free-standing (001) slab of monoclinic (P21/c) ZrO2 with 6 cation layers, NH groups replacing surface oxygen one for one, 1 per 27 Å² on each face
functional: one-shot HSE06 on r²SCAN+rVV10 orbitals and geometries
remark: not checked against measurements; sensitive to the arrangement of H; the k-mesh can miss a band edge
ionisation energy (mean of both faces): 6.11 eV
EA (average of both surfaces): 2.04 eV
calculated VBM–CBM gap (counting any surface states): 4.07 eV

uncovered (110) face of molybdenum, P atom (bonded to 4 Mo of the surface) of reacted PCl3 (split into P (on Mo) and 3 × Cl (on Mo)), coverage = 0.89/nm2
functional: RPBE ΔSCF on r²SCAN+rVV10 geometries
remark: its lab check passed, but had no case like this; other products may be lower
P 2p3/2 core-level binding energy (CLBE, Fermi-level reference, aligned to one measured peak): 128.08 eV

EtNH2 adsorbed on Si(100)-(2×1), with one Cl on each dimer atom, coverage 0.85 per nm², intact
functional: r²SCAN+rVV10
net QTAIM charge of the adsorbate: 0.04 e
change in vacuum level on adsorption: -0.93 eV

clean TiSi2(001) with the C54 structure, reaction Ru(tmm)(CO)3 → Ru(tmm)(CO)2* + CO* (with further changes of bonds; Ru(tmm)(CO)3 = tricarbonyl(trimethylenemethane)ruthenium), supercell area of 1.57 nm²
functional: RPBE//r²SCAN+rVV10
remark: not checked against measurements; other bonds change too; the slab has a lower form
energy of the adsorbed products relative to the separated reactants, with surface annealing: -1.31 eV

amorphous In-Ga-O with In:Ga = 1:5, Ga atom (neighbours O at 1.88, 1.92, 1.93, 1.96 and 2.04 Å; nearest metal Ga at 2.87 Å; 5.18 Å from the defect) at interstitial H (charge 0; as a hydroxyl; nearest metals Ga at 2.1 Å, Ga at 2.4 Å, In at 2.7 Å, Ga at 2.7 Å and Ga at 3.3 Å)
functional: LAK on r²SCAN geometries
remark: not checked against measurements; a learned potential made the glass; the isotropic part lacks core polarization; this form is never the stable one in HSE06
isotropic ⁶⁹Ga hyperfine interaction A_iso: 82.1 MHz
smallest-magnitude ⁶⁹Ga A-tensor principal value: 78.8 MHz
⁶⁹Ga HFC tensor principal value of intermediate magnitude: 79.1 MHz
⁶⁹Ga hyperfine coupling Azz (largest-magnitude principal value): 88.3 MHz

amorphous In-Zn-O with In:Zn = 1:3, Zn atom (bonded to 4 O; 3.12 Å from the defect) at interstitial H (charge +1; as a hydroxyl; nearest metals Zn at 2.3 Å, Zn at 2.4 Å, Zn at 2.4 Å, Zn at 2.6 Å and Zn at 2.6 Å)
functional: r2SCAN
remark: not checked against measurements; a learned potential made the glass; without the cell's charged background, about 0.2 eV higher per unit of positive charge; with the core hole its sign may differ
initial-state Zn 1s binding energy relative to the average for zinc in the defect-free film: -0.02 eV
initial-state ΔBE(Zn 1s) vs. the same atom without the defect: 0.06 eV

initially bare Si0.5Ge0.5(100), with buckled dimers (p(2×2)), after adsorbing 4.9 F per nm², cell area 1.23 nm²
functional: r²SCAN+rVV10
remark: a rebuilt layer, which a real surface needn't reach; one random arrangement of the alloy; this method missed its lab check on level shifts
HOMO level of the slab's upper half relative to vacuum: -5.89 eV
E_LUMO − E_vac for the upper half of the slab: -5.42 eV

isolated neutral Co–Re diatomic system, lowest electronic state found, relative to the separated-atom limit
functional: scalar-relativistic Hartree-Fock
remark: not checked against measurements; lacks spin-orbit coupling, which matters here
interaction energy at a separation of 1 Å: 138.9 eV
interaction energy at a separation of 1.1 Å: 85.64 eV
interaction energy at a separation of 1.2 Å: 54.23 eV
interaction energy at a separation of 1.3 Å: 35.66 eV
interaction energy at a separation of 1.4 Å: 24.94 eV
interaction energy at a separation of 1.5 Å: 18.69 eV

amorphous InGaZnO4 generated with a cooling rate of 3 K/ps, O atom (bonded to 1 In, 1 Ga and 1 Zn at 1.81 to 2.09 Å), pristine, quenched model 5
functional: r2SCAN
remark: such values missed their lab check; a learned potential made the glass
C_Q(¹⁷O): 5.03 MHz
ηQ: 0.14

an O vacancy near the interface of amorphous Al2O3 on amorphous InGa3Zn2O8, 0.4 Å into the amorphous Al2O3 from interface 2, at a site bonded to 2 Al + 1 Ga + 1 In
functional: HSE06
remark: one site in one model
M_tot (spin) for charge state 0: 0.00 μ_B
min. Al-Ga distance across vacancy (charge state 0): 2.70 Å

PF3-covered Rh(211), A = 1.07 nm²
functional: optB88-vdW//rev-vdW-DF2
remark: a forced packing, past saturation
mean adsorption energy per adsorbate at 7.5 per nm² (negative values mean binding): -1.10 eV

bare TiN(100), reaction RuCp2 → C10H9Ru* + H* (by C-H scission, on the surface's metal atoms; RuCp2 = bis(cyclopentadienyl)ruthenium) at a full inhibitor layer of pyridine (bound by pyridine → C5H4N* + ½ H2; 4.5 per nm²), less one molecule per cell,, 1.78 nm² cell, gas at 10 Pa
functional: transition-state theory on rev-vdW-DF2//r²SCAN+rVV10
remark: not checked against measurements; a higher saddle may lie on the way; from a constrained structure, not a true saddle; other bonds change too; the inhibitors move aside, over an unknown barrier; with estimated vibrations
Arrhenius activation energy of the surface reaction starting from the adsorbed state at 250 °C: 3.33 eV
log10(k/s⁻¹) from the adsorbed state at 250 °C: -19.3
base-10 logarithm of the reverse rate coefficient in s⁻¹ at 250 °C: -1.3
log10 of the fraction of impinging molecules that react at 250 °C: -31.9

amorphous SiO2 with 4.1 Si-CH3 per nm², etch step (*O)3Si(CH3) + HF(g) → (*O)3SiF + CH4(g) (HF replacing CH3), four-coordinate silicon site, initial bond distances 1.62, 1.64 and 1.67 Å to oxygen and 1.85 Å to carbon, 1.45 nm² cell
functional: RPBE//r²SCAN+rVV10
remark: not checked against measurements; may include the release of crowding strain; one patch of a glass that a learned potential made; one site of one small amorphous model
energy of the separated products relative to the separated reactants: -1.66 eV
reaction energy before product desorption, relative to the separated reactants: -1.62 eV
product desorption energy: -0.04 eV

V_O near the a-SiO2/a-InGaZnO4 interface, model 2, d = 5.7 Å from interface 1 into a-SiO2, local coordination 2 × Si
functional: HSE06
remark: one site in one model; this method missed its lab check; includes rebonding
mass-weighted structural difference between the equilibrium geometries in charge states +2 and 0: 22.9 amu^½ Å

gaseous OsO2Cl2, name: dichlorodioxoosmium
functional: ωB97X-D3(BJ)
vibrational zero-point energy: 0.250 eV
harmonic wavenumber of the lowest-frequency vibration: 156 cm-1
ω_max (harmonic): 1096 cm-1

the gas-phase ligand exchange SiH3N(CH3)2 + Zn(C2H5)2 → SiH3CH2CH3 + Zn(N(CH3)2)(C2H5)
functional: transition-state theory with Eckart tunneling on r²SCAN-D4//ωB97X-D3(BJ)
remark: not checked against measurements
common logarithm of the high-pressure limiting rate coefficient in cm³ molecule⁻¹ s⁻¹ at 100 °C: -25.1
common logarithm of the high-pressure limiting rate coefficient in cm³ molecule⁻¹ s⁻¹ at 200 °C: -23.3
common logarithm of the high-pressure limiting rate coefficient in cm³ molecule⁻¹ s⁻¹ at 300 °C: -22.1
common logarithm of the high-pressure limiting rate coefficient in cm³ molecule⁻¹ s⁻¹ at 400 °C: -21.2

Al_2 cluster on the clean distorted cubic TaN(100) surface, lowest-lying isomer found, unreacted with the support
functional: RPBE
remark: the same calculation in r2SCAN+rVV10 missed its lab check; a soft, vacancy-free slab, unlike the real crystal
binding energy per atom relative to isolated adatoms (positive = bound): 0.12 eV
dissociation energy for loss of one atom as an isolated adatom: 0.24 eV
formation energy per atom relative to the bulk metal: 0.41 eV
cohesive energy per atom of the adsorbed cluster, including its bonding to the surface, vs. free atoms (positive = bound): 2.74 eV

C [Fd-3m], Au on C's site, in its lowest form at each charge
functional: HSE06
isotropic elastic dipole in charge state 0 (positive for lattice expansion): 44.9 eV

a-HfO2 (6.7 OH/nm²), reaction Hf(NMe2)4 → HfC8H24N4(H)* (in which the surface's O-H bond parts, with what it took from the surface in brackets; Hf(NMe2)4 = tetrakis(dimethylamido)hafnium) at a full inhibitor layer of 2,2,6,6-tetramethyl-3,5-heptanedione (enol) (bound by Hthd + OH* → C11H19O2* + H2O; 1.7 per nm²), supercell area of 1.19 nm²
functional: ωB97M-V//r²SCAN+rVV10
remark: not checked against measurements; one patch of a glass that a learned potential made
transition-state energy referenced to the reactants at infinite separation: 0.83 eV
ETS − EIS, with the adsorbed state as initial state (IS): 1.58 eV
inhibitor-induced shift in transition-state energy (inhibited minus uninhibited surface, each at its best site): 3.47 eV
final-state energy with products adsorbed, relative to reactants at infinite separation: -0.72 eV

nitrogen interstitial in the subsurface region of Ru(0001), N coverage 5.2 atoms/nm² (3 per cell), most weakly bound atom at its most stable subsurface site within 2.15 Å of the surface, the rest staying adsorbed
functional: rev-vdW-DF2
remark: this method missed its lab check on pure metals
E_rel with respect to N_ads: 1.82 eV

splitting of surface-bound Mo(NH)(PF3)3 into surface-bound MoN(PF3)3 and one hydrogen adatom on the (001) face of beta-Mo2N terminated by molybdenum and nitrogen
functional: RPBE//rev-vdW-DF2
activation energy from the adsorbed reactant: 1.24 eV

Al (aluminum) [Fm-3m], H interstitial at the (111) coherent twin boundary
functional: RPBE on rescaled r²SCAN geometries (VASP)
remark: not checked against measurements
E_seg at the most favorable fault site, negative for attraction to the fault: -0.032 eV

AlN (aluminum nitride), vacancy–oxygen defect pair (V(Al)–O(N)), charge 0, spin 1, about Cs symmetry, nucleus: Al with 4 N at 1.87 to 1.89 Å, 1.87 Å from the atom with the most spin, mean of 2 alike, the higher in isotropic coupling's size of 2 such
functional: HSE06
²⁷Al CQ: 2.60 MHz
quadrupolar asymmetry parameter ηQ: 0.78
net unpaired spin inside the atomic Voronoi polyhedron: 0.000 electrons
l = 0 projected spin population in the atom's PAW sphere: -0.003 electrons
site-projected net spin of p character (PAW sphere): -0.005 electrons
Nd↑ − Nd↓ in the atom's PAW sphere: 0.004 electrons

amorphous In-Ga-O with In:Ga = 1:2, Ga atom (bonded to 4 O; 3.65 Å from the defect) at an O vacancy (charge +2; the missing O was bonded to 1 In and 2 Ga; nearest metals Ga at 1.7 Å, Ga at 1.9 Å, In at 2.2 Å, In at 3.2 Å and Ga at 3.5 Å)
functional: r2SCAN
remark: such values missed their lab check; a learned potential made the glass
⁷¹Ga NMR quadrupolar coupling parameter C_Q: -13.8 MHz
ηQ: 0.23

reaction AsH(OH)(g) + e⁻ → As(OH)⁻(g) + H(g)
functional: B2GP-PLYP-D3(BJ)//ωB97X-D3(BJ)
remark: not checked against measurements
Eth (thermochemical, 0 K): 2.00 eV

Al self-diffusion along the coherent interface of Al(111) with Ti-terminated TiN(111), commensurate 1:1 interface supercell, rotated 0°, TiN strained -5.6%/-5.6%
functional: r2SCAN
remark: this method missed its lab check; an idealized interface
activation energy for diffusion along [-101] (including any defect formation energy): 1.52 eV
activation energy for diffusion along [1-21] (including any defect formation energy): 1.52 eV

hydroxylated (0001) surface of α-Al2O3 with a bridging OH density of 15.3 nm⁻², O atom (in a molecule with no bond to the surface; bonded to H and C; accepting 2 H bonds from O, donating an H bond to O) of intact adsorbed MeOH, coverage = 0.73/nm2
functional: r²SCAN on r²SCAN+rVV10 geometries
Q_Bader of O (ground state): -1.25 e
final-state partial charge on O from Bader analysis, including the charge of the core hole: -0.73 e
screening electrons gained by the adsorbate with the core hole (Bader count, which overstates charge transfer): 0.13

5-layer stack of MoS2 in AbA CaC AcA BaB AbA stacking, stacking listed bottom to top, anions in uppercase
functional: rev-vdW-DF2
remark: not checked against measurements
Ev vs. top-surface vacuum level: -5.483 eV
EC − E_vac,top: -4.557 eV

the gas-phase reaction NiHF → Ni + HF
functional: PBE0-D3(BJ)
magnitude of the imaginary vibrational frequency at the first-order saddle point: 1174 cm-1
breaking Ni-H bond length in the transition state: 1.512 Å
breaking Ni-F bond length in the transition state: 1.902 Å
forming F-H bond length in the transition state: 1.379 Å

CH2CHCCH* → CHCHCCH* + H* on the Si-terminated (10-11) surface of hexagonal MoSi2
functional: harmonic transition-state theory on RPBE//rev-vdW-DF2
remark: a much lower path may exist
decadic logarithm of the forward rate coefficient in s⁻¹ at 200 °C: 0.6
decadic logarithm of the forward rate coefficient in s⁻¹ at 300 °C: 2.8
decadic logarithm of the forward rate coefficient in s⁻¹ at 400 °C: 4.3
log10(k_rev/s⁻¹) at 300 °C, per site at unit coverages: 4.2
log10 of the fraction of gas-phase collisions with the surface that lead to reaction at 300 °C: 0.0

gaseous WBr5, 10 Pa in 100 Pa of N2
functional: unimolecular rate theory on ωB97M-V//PBE0-D3(BJ)
remark: this method missed its lab check on main-group rates; spin-orbit coupling is treated only roughly
log10 of an upper bound on the summed rates of all one-step unimolecular decomposition channels in s⁻¹ at 100 °C: -7.3
log10 of an upper bound on the summed rates of all one-step unimolecular decomposition channels in s⁻¹ at 200 °C: -2.6
log10 of an upper bound on the summed rates of all one-step unimolecular decomposition channels in s⁻¹ at 300 °C: 0.2
log10 of an upper bound on the summed rates of all one-step unimolecular decomposition channels in s⁻¹ at 400 °C: 1.9
temperature at which the maximum estimate of the total one-step unimolecular dissociation rate reaches 0.01 s⁻¹: 215 °C

the gas-phase reaction [InFCl2]2 → 2 InFCl2
functional: ωB97M-V//PBE0-D3(BJ)
298 K dissociation enthalpy: 196.6 kJ mol⁻¹
G(products) − G(reactants) at 298 K and 1 bar: 139 kJ mol⁻¹
G(products) − G(reactants) at 500 K and 1 bar: 98 kJ mol⁻¹
G(products) − G(reactants) at 700 K and 1 bar: 56 kJ mol⁻¹